[r²SCAN+U] BCa8Mo7O31 [P1]: energy of formation = -2.64 eV/atom